First-principles data

With PBEsol, we obtain for SnGe$_{5}$ (Imm2) (under +1.6% of biaxial strain in the (100) plane ({110} on the underlying cubic axes)) a density of states within about 0.4 eV of the Fermi level of 0.073 states/eV per atom.
With PBEsol, we obtain for a neutral zirconium-site vacancy (VZr) (site 2 of 2) in HfZr$_{2}$TiSi$_{8}$ (Cm) (36-atom cell) a density of states within about 0.4 eV of the Fermi level of 0.240 states/eV per atom.
With PBE, we obtain for SnSi$_{4}$C$_{3}$Ge$_{2}$ (Cm) a density of states within about 0.4 eV of the Fermi level of 0.167 states/eV per atom.
With PBEsol, we obtain for NbWCo4 (F-43m) a density of states within about 0.4 eV of the Fermi level of 1.572 states/eV per atom, a spin polarisation near the Fermi level of -5.92 % and a largest spin moment on one atom of 0.231 μB.
Calculations on a niobium substitutional on tungsten (NbW) in HfWN$_{2}$ (P-6m2) (11.1% Nb) with PBE yield a density of states within about 0.4 eV of the Fermi level of 0.148 states/eV per atom.
With PBEsol, we obtain for a neutral tantalum-site vacancy (VTa) in anti-CdI2-type CTa$_{2}$ (27-atom cell) a density of states within about 0.4 eV of the Fermi level of 0.442 states/eV per atom.
Calculations on a neutral nitrogen-site vacancy (VN) (site 1 of 3) in ordered Zr$_{0.25}$Ti$_{1.75}$N (Amm2) (24-atom cell) with PBE yield a density of states within about 0.4 eV of the Fermi level of 0.660 states/eV per atom.
With rev-vdW-DF2, we obtain for HfSnS$_{2}$Te$_{2}$ (P3m1) (under -0.5% of biaxial strain in the (0001) plane) a density of states within about 0.4 eV of the Fermi level of 0.342 states/eV per atom.